Simulation summary

| Compound | Space group | Case | Method | D(E) averaged from about 0.2 eV below to about 0.2 eV above EF [states/eV per atom] | Average vF [10⁵ m/s] | Total energy per atom referenced to zero strain [meV atom⁻¹] | ⟨σ∥⟩ (tension positive) [GPa] |
|---|---|---|---|---|---|---|---|
| IrPdCuGa | F-43m | +2% biaxial strain in the (001) plane | HSEsol+SOC | 0.240 | 7.579 | 7.438 | 4.637 |